First-principles data

Crystal, Symmetry, System, Theory, Remark, Result
amorphous oxide with a metal composition of In:Ga:Zn = 10:1:1, -, "O atom (bonded to 4 In at 2.09 to 2.30 Å) (the lower in coupling of 2 such), defect-free, melt-quenched sample 6", r2SCAN with semicore states, such values missed their lab check; a learned potential made the glass, ¹⁷O quadrupolar coupling constant C_Q 1.86 MHz
1T-PtSe2-monolayer-supported Pd4 cluster, -, unreacted on the surface, rev-vdW-DF2, the same calculation in r2SCAN+rVV10 missed its lab check, energy difference between heaped or upright and flat-lying structures (former minus latter) 0.22 eV
amorphous SiO2 with 1.4 free OH groups per square nanometre, -, "reaction Si(SCH3)* + CH3SH(g) → Si(SCH3)2* + H* (on O) at a top Si atom (originally bonded to 4 O), 1.45 nm² surface cell", r2SCAN+rVV10, "not checked against measurements; a state may be metastable; another Si also takes a fifth neighbour, which the equation doesn't show; one patch of a glass that a learned potential made; the site is in a strained three-membered ring; the surface is metastable, as it has a lower form", ΔE of ligand uptake -0.22 eV
amorphous In-Ga-Zn oxide (In:Ga:Zn = 4:1:1), -, "O atom (bonded to 3 In and 1 Zn; 3.84 Å from the defect) at interstitial H (charge -1; as a hydroxyl; nearest metals In at 2.6 Å, In at 2.7 Å, In at 2.7 Å, In at 2.7 Å and In at 2.7 Å)", LAK on r2SCAN geometries, "such values missed their lab check; a learned potential made the glass; the structure isn't a minimum in HSE06; it may ionize in a larger cell; metals trap two of the electrons, and in HSE06 such forms are almost never as stable as charge +1", ¹⁷O quadrupolar coupling constant C_Q -0.56 MHz
bare Rh(111), -, "reaction CCTBA → CO* + C11H10Co2O5* (dissociative adsorption), 0.99 nm² cell", r2SCAN+rVV10, this method missed its lab check on barriers; r2SCAN+rVV10's magnetism here may be an artefact, ΔE‡ (from the adsorbed state) 0.09 eV; E_TS relative to separated reactants -4.87 eV
reaction IrO(Cp)* → Ir(Cp)* + O* on Ir(100), -, -, harmonic transition-state theory on optB88-vdW//rev-vdW-DF2, the same calculation in rev-vdW-DF2 missed its lab check on barriers, "log10 of the reverse rate constant in s⁻¹ at 300 °C, per site at unit coverages 3.7"
YAG (Y3Al5O12), Ia-3d, Cd on Y's site, r2SCAN with HSE06 band edges + a polaron self-interaction correction, this method missed its lab check on levels, "0–0 transition energy for electron capture starting from charge state 0 4.81 eV; relaxation energy E_rel (electron capture, initial charge 0) 1.04 eV; average phonon energy ⟨ħω⟩ for electron trapping at a defect of charge 0 67 meV; Huang–Rhys factor (lower bound) for electron capture in the 0 charge state 15.6; classical activation energy for non-radiative electron capture by a centre of charge 0 3.40 eV; emission linewidth at 300 K for electron capture by the 0 charge state 0.67 eV"
Al8SbAs7, F-43m, "Ta on Al's site, an ordered alloy, on the 16e site with 4 As neighbours at a mean 2.48 Å", DD-RSH-CAM, -, "0–0 transition energy for electron capture starting from charge state +1 1.08 eV; relaxation energy E_rel (electron capture, initial charge +1) 0.12 eV; average phonon energy ⟨ħω⟩ for electron trapping at a defect of charge +1 38 meV; Huang–Rhys factor (lower bound) for electron capture in the +1 charge state 3.3; classical activation energy for non-radiative electron capture by a centre of charge +1 1.86 eV; E_em (radiative e⁻ capture, initial charge +1) 0.96 eV"
3C-SiC, "F-43m, #216", "migration of the Te_{Si}–Va_{Si} pair, path: the lowest for long-range travel, charge +1", HSE06, a rival form or path lies close; not checked against measurements, "ΔV_m (> 0 if the migration barrier rises under compression) 13.1 Å3; strain derivative of the migration barrier for biaxial strain in the (001) plane (tensile positive), minimum over orientations -377 meV/%; strain derivative of the migration barrier for biaxial strain in the (001) plane (tensile positive), maximum over orientations -106 meV/%; minimum strain derivative of the migration barrier over orientations, uniaxial stress along [110] (tensile strain positive) -199 meV/%; maximum strain derivative of the migration barrier over orientations, uniaxial stress along [110] (tensile strain positive) 11 meV/%"
HfZrO4, "Pc, #7", "complex formed by La at the Zr position and a vacant O site (La_{Zr}–Va_{O}), on the O sublattice with 1 Hf and 2 Zr neighbours, average bond length 2.11 Å, total magnetization 0 μB for q = +1 and 1 μB for q = 0", HISS, such values missed their lab check, "relaxation energy in charge state +1, from the equilibrium geometry of charge state 0 1.19 eV; HR factor, q = +1, starting at the q = 0 geometry 35; ħω_eff, charge state q = +1, along the +1/0 configuration coordinate 29 meV; relaxation energy in charge state 0, from the equilibrium geometry of charge state +1 1.22 eV; HR factor, q = 0, starting at the q = +1 geometry 34; ħω_eff, charge state q = 0, along the +1/0 configuration coordinate 31 meV"
H interstitial in amorphous In-Ga-Sn-O (In:Ga:Sn = 1:1:1), -, -, HISS, "a learned potential made the glass; not checked against measurements; some of its traps are shallow in r2SCAN, and may ionise in a larger cell", "standard deviation of the (+1/-1) charge transition level over sites 0.28 eV; σ[ε(+1/-1)] over sites, any downhill hops included for each charge state 0.28 eV"
a-InGaO (In:Ga = 1:2), -, "O atom (bonded to 1 In and 2 Ga at 1.85 to 2.14 Å), defect-free, melt-quenched sample 3", r2SCAN with semicore states, such values missed their lab check; a learned potential made the glass, ¹⁷O quadrupolar coupling constant C_Q 4.31 MHz
rutile TiO2, -, "Pd at the Ti position (Pd_{Ti}), charge +1, spin 1/2, about C1 symmetry, nucleus: O with 1 Pd at 1.94 Å and 2 Ti at 2.16 to 2.19 Å, with the most spin", PBEsol on HSE06 geometries, "a lower, rearranged state exists", "isotropic ¹⁷O HFCC -15.9 MHz; axial component of the ¹⁷O hyperfine tensor, (A∥ − A_iso)/2 -64.6 MHz; ¹⁷O NQCC -1.66 MHz; atomic spin population (Voronoi partitioning) 0.441 electrons"
elementary step SiH3Cl* → SiH2Cl* + H* on the Si termination of Mo3Si(110) at 17.7 nm⁻² F precoverage, -, surface cell area 1.35 nm², RPBE//rev-vdW-DF2, "the surface itself rearranges; the layer rearranges into a higher form than its reference, and a lower one may exist; it binds differently on the clean surface", "change in transition-state energy from the clean surface, with both energies relative to the gas 4.46 eV"
amorphous In-Ga-Zn oxide (In:Ga:Zn = 1:3:6), -, "In atom (neighbours O at 2.12, 2.14, 2.18 and 2.20 Å; H at 1.84 Å; nearest metal Zn at 3.24 Å; 1.84 Å from the defect) at an O vacancy holding two H (charge 0; as two H on metals; the missing O was bonded to 3 In and 1 Zn; nearest metals Zn at 2.3 Å, In at 2.3 Å, In at 2.4 Å, In at 2.5 Å and In at 3.0 Å)", HSE06 ΔSCF on r2SCAN geometries, not checked against measurements; a learned potential made the glass, In 3d binding energy relative to the average for indium in the defect-free film 0.42 eV
amorphous In-Zn oxide (In:Zn = 1:5), -, "O atom (bonded to 1 In and 3 Zn; 2.57 Å from the defect) at an O vacancy (charge +2; the missing O was bonded to 4 Zn; nearest metals Zn at 1.7 Å, Zn at 2.4 Å, Zn at 2.7 Å, Zn at 2.9 Å and In at 3.1 Å)", r²SCAN, "such values missed their lab check; a learned potential made the glass; includes a lasting rearrangement of the glass; the sign means little, as η is near 1", ¹⁷O quadrupolar coupling constant C_Q -2.03 MHz; η_Q 0.96